Q: What does HSE06 give for Cs6SbTe5O11F7 [P-1]?
A: The calculated bandgap is 4.87 eV.

Task: estimate the r²SCAN result for Ca2BeN2 [I4/mmm, no. 139].
Answer: magnetic moment per atom 0.00 μ_B/atom

Task: estimate the r²SCAN result for AgAu3V4O16 [P-1, no. 2].
Answer: ΔEf -1.46 eV atom⁻¹

Task: estimate the HSE06 result for Ag2HgSiO4 [Fmm2, no. 42].
Answer: calculated minimum direct band gap 1.55 eV

Task: estimate the r2SCAN+rVV10 result for Al6ON5Cl [Cc, no. 9].
Answer: magnetic moment per atom 0.00 μ_B/atom

Q: What does RPBE give for the (100) surface of MgPdTe [F-43m]?
A: The ΔE_H (RPBE) is 0.46 eV.

Task: estimate the r²SCAN result for TiTaAl2 [P4/mmm, no. 123].
Answer: ΔEf -0.37 eV atom⁻¹

Task: estimate the r²SCAN result for V_{Mg}[0] in Mg2CoNiIr2 [Ama2, no. 40].
Answer: change in total cell magnetization due to one vacancy 0.01 μ_B

Task: estimate the r²SCAN result for Nb2MoGe [P42/mmc, no. 131].
Answer: calculated bandgap 0.00 eV

Task: estimate the HSE06 result for CuCdGeO4 [Imma, no. 74].
Answer: ΔEf -1.26 eV atom⁻¹

Task: estimate the HSE06 result for Sn3GeTe4 [R3m].
Answer: calculated bandgap 0.33 eV

Q: What does r2SCAN+D4 give for the (041) face of BiICl4 [C2/c, no. 15]?
A: The surface energy is 0.13 J/m^2.

Q: What does r²SCAN give for V_{N}[0] in Li2Mg2Hf3N6 [P3m1, no. 156]?
A: The change in total cell magnetization due to one vacancy is 0.00 μ_B.

Q: What does r²SCAN give for the (0001) face of Y3Pt8Al19 [P63/mmc, no. 194]?
A: The electron work function is 4.39 eV.

Task: estimate the the study of a defect (r2SCAN, along one configuration coordinate) result for Li_{Mg} in LaYMgTeSe3 [Pnma, no. 62].
Answer: defect emission linewidth (FWHM) at room temperature 0.39 eV and Huang–Rhys parameter S of the defect center 23.0

Task: estimate the r2SCAN+rVV10 result for WSi7Se8S7F [P1, no. 1].
Answer: volume per atom 24.4 Å³ per atom

Q: What does r²SCAN give for the (301) face of TmRhGe [Pnma, no. 62]?
A: The surface energy is 1.64 J/m^2.

Task: estimate the r²SCAN result for BaAu4In4 [P42/nmc, no. 137].
Answer: mean E_vac for a set of vacancies 0.85 eV

Task: estimate the r2SCAN+rVV10 result for ordered Ba1.5Sr0.5C3 [Cm, no. 8].
Answer: bulk elastic modulus 56 GPa

Q: What does the study of a defect in HSE06 (in r2SCAN+rVV10's lattice) give for Zr_{As} in As6O4Se5 [Pmn21, no. 31]?
A: The zirconium donor binding energy below the conduction band edge with the HSE06 hybrid functional is 1.00 eV, the HSE06 acceptor ionisation energy of the defect, measured from the top of the valence band is 1.57 eV and the distance of the deepest charge transition level from the closer band edge, calculated with HSE06 is 1.00 eV.

Task: estimate the r2SCAN+D4 result for Ge4Te5 [P-3m1, no. 164].
Answer: magnetic moment per atom 0.00 μ_B/atom

Q: What does r²SCAN give for Pt2GaSb [Pmmn, no. 59]?
A: The ΔEf is -0.55 eV atom⁻¹.

Task: estimate the r²SCAN result for Sr10Mg9Si10 [P-4, no. 81].
Answer: ΔEf -0.42 eV atom⁻¹

Task: estimate the r2SCAN+rVV10 result for indium monobromide [Cmcm, no. 63].
Answer: bulk elastic modulus 21 GPa

Task: estimate the r2SCAN+U result for the (11-23) surface of Ni3Mn3(AsO4)4 [R32].
Answer: surface energy 1.00 J/m^2

Task: estimate the QSGW result for Ba2HfSnO6 [Fm-3m].
Answer: calculated bandgap 7.31 eV

Q: What does r²SCAN give for Ca2ThO3 [P63/mmc, no. 194]?
A: The calculated bandgap is 0.00 eV.

Task: estimate the r²SCAN result for Hf10TaNbSi20As4 [P-1].
Answer: ΔEf -0.59 eV atom⁻¹

Q: What does G₀W₀@r2SCAN give for S6O17 [P1]?
A: The calculated minimum direct gap minus fundamental gap from G0W0, excluding exciton binding is 0.00 eV.

Task: estimate the r2SCAN+rVV10 result for the (11-20) surface of Ga4SbAs3 [P3m1].
Answer: surface energy 0.65 J/m^2

Task: estimate the r²SCAN result for the (130) face of Re3CoB3 [Cmcm, no. 63] (non-spin-polarized).
Answer: electron work function 5.18 eV

Task: estimate the r²SCAN result for scandium(III) oxide [Pbcn, no. 60].
Answer: magnetic moment per atom 0.00 μ_B/atom